Calculated properties

With DFT (r2SCAN), we obtain for the Ti-O pair (Ti on Mo's site and interstitial O) in Mo [Im-3m] (108-site supercell, 3.53 Å apart, sharing 2 host neighbours, O beside 6 Mo) (remark: not checked against measurements) a binding energy (positive if they attract) of 0.055 eV.

With HSE06+rVV10 on r2SCAN+rVV10 geometries, we obtain for isolated Ir atom on free-standing monolayer 1H-MoS₂ stretched biaxially by 2%, with two closest-spaced S vacancies on opposite faces (remark: the same calculation in r2SCAN+rVV10 missed its lab check) a binding energy (at its deepest site, against the free atom, positive if bound) of 5.73 eV, an energy relative to the free atom (at the transition state for passing through) of -5.14 eV, an energy relative to an adatom on the pristine sheet (at its deepest site) of -2.58 eV and an energy relative to an adatom on the pristine sheet (at the transition state for passing through) of -1.99 eV.

Calculations on isolated Ni atom on free-standing monolayer 1H-MoS₂ stretched biaxially by 2%, with two closest-spaced S vacancies on opposite faces with RPBE on r2SCAN+rVV10 geometries (remark: the same calculation in r2SCAN+rVV10 missed its lab check) yield a binding energy (at its deepest site, against the free atom, positive if bound) of 3.52 eV and an energy relative to an adatom on the pristine sheet (at its deepest site) of -0.79 eV.

With RPBE-D3(0) on r2SCAN+rVV10 geometries, we obtain for unsupported single-layer h-BN containing one N monovacancy (V_N) with a single O atom on it (the relaxed defect's two sides differ, and one is called the upper) (remark: barely checked against measurements) a binding energy (at its deepest site, against the free atom, positive if bound) of 8.60 eV, an energy relative to ½ O2 (at its deepest site) of -5.72 eV and an energy relative to an adatom on the pristine sheet (at its deepest site) of -6.99 eV.

Calculations on single V atom on freestanding pristine graphene with r2SCAN+rVV10 (remark: this method missed its lab check) yield a binding energy (at its deepest site, against the free atom, positive if bound) of 1.08 eV, an energy relative to the free atom (at the transition state for passing through) of 5.63 eV, an energy relative to bulk V (at its deepest site) of 3.83 eV and an energy relative to bulk V (at the transition state for passing through) of 10.54 eV.

Calculations on one Ir atom on a substrate-free 1H-NbS₂ single layer with an isolated S vacancy in the upper atomic plane of S with RPBE on rev-vdW-DF2 geometries (remark: the same calculation in r2SCAN+rVV10 missed its lab check) yield a binding energy (at its deepest site, against the free atom, positive if bound) of 5.36 eV, an energy relative to the free atom (at the transition state for passing through) of -3.63 eV, an energy relative to an adatom on the pristine sheet (at its deepest site) of -0.66 eV and an energy relative to an adatom on the pristine sheet (at the transition state for passing through) of 1.08 eV.

Calculations on one Re atom on free-standing monolayer 1H-MoS2 with a 21.8° tilt boundary of pentagons and heptagons, with S-S bonds with rev-vdW-DF2 on r2SCAN+rVV10 geometries (remark: the same calculation in r2SCAN+rVV10 missed its lab check; a second code binds it more weakly) yield a binding energy (at its deepest site, against the free atom, positive if bound) of 8.10 eV.

With RPBE on r2SCAN+rVV10 geometries, we obtain for one iridium atom on free-standing monolayer 1H-WS₂ with oxygen in place of one sulfur of the upper face (remark: the same calculation in r2SCAN+rVV10 missed its lab check; a lower state that displaces an atom of the sheet isn't counted) a binding energy (at its deepest site, against the free atom, positive if bound) of 2.07 eV and an energy relative to an adatom on the pristine sheet (at its deepest site) of -0.01 eV.

Calculations on the H-N pair (interstitial H and interstitial N) in CuAl2 [I4/mcm] (θ phase structure, 96-site supercell, 2.94 Å apart, sharing no host neighbours, H beside 2 Al, N beside 4 Al) with DFT (r2SCAN) (remark: not checked against measurements) yield a binding energy (positive if they attract) of 0.134 eV.

Calculations on lone Cu atom on a substrate-free pristine 1T-PtS₂ single layer with RPBE on r2SCAN+rVV10 geometries (remark: the same calculation in r2SCAN+rVV10 missed its lab check) yield a binding energy (at its deepest site, against the free atom, positive if bound) of 1.28 eV and an energy relative to the free atom (at the transition state for passing through) of 1.11 eV.

Calculations on one Na atom adsorbed on 4% biaxially tensile-strained free-standing pristine monolayer 1H-MoS₂ with RPBE on r2SCAN+rVV10 geometries (remark: the same calculation in r2SCAN+rVV10 missed its lab check) yield a binding energy (at its deepest site, against the free atom, positive if bound) of 1.48 eV and an energy relative to the free atom (at the transition state for passing through) of 4.26 eV.

Calculations on lone Al atom on a substrate-free pristine 1T-HfSe₂ single layer with HSE06+rVV10 on r2SCAN+rVV10 geometries (remark: the same calculation in r2SCAN+rVV10 missed its lab check) yield a binding energy (at its deepest site, against the free atom, positive if bound) of 2.33 eV.